First-principles data

[r²SCAN+rVV10] ZrIrGa2 [No. 63], (010) face, thickness t = 9.7 Å: surface energy = 1.9 J/m2
[r2SCAN] Hf6In2N [No. 225]: energy of formation = -0.6 eV/atom